Simulation summary

hafnium zirconium tantalum sulfide (HfZr2TaS8) (C2/m), P_S (site 3 of 4), 1 out of 16 | rev-vdW-DF2 | D(E) averaged from about 0.4 eV below to about 0.4 eV above E_F 0.338 states/eV per atom
Br1 O2 U1 (Cmcm) | rev-vdW-DF2+U | net spin moment 0.2 μB per atom
anticotunnite Li2S, (010) facet, t_film = 9.4 Å | HSE | calculated direct band gap 4.066 eV
SrPdSb (P-6m2), (11-20) surface, 9.1 Å film | HISS+SOC | WF 4.0 eV
AgAu5Cu (Imm2) | EAM (force field) | Voigt–Reuss–Hill shear modulus 32.92 GPa | Hill-averaged Young's modulus 92.15 GPa | ω_max(Γ) of the simulation cell 156.7 cm-1 | ν_H 0.400 | aggregate compressional wave velocity V_P 3.411 km s⁻¹ | transverse wave speed c_T in a polycrystalline solid 1.395 km s⁻¹
Cs1 O8 S2 V1 (P-3) | HISS | calculated E_gap (HOMO-LUMO) 4.652 eV | largest atomic spin magnetic moment 1.680 μ_B
Mg3Y2Cu2 intermetallic (Cmmm) | GGA-PBEsol | mean atomic volume 22 A^3/atom
Mo3Cr4 intermetallic (I4/mmm), (110) facet, t_film = 4.2 Å | HSE (remark: doubtful: it includes the strain energy of another functional's geometry) | surface energy per unit area 3.2 J m⁻²